formula  space group  functional  volume per atom [Å³ per atom]
Ta$_3$Hf$_2$Sr$_3$NaN$_{10}$  P1  DFT (r2SCAN)  14.0
WBaS$_4$  Pnma  DFT (r2SCAN)  28.5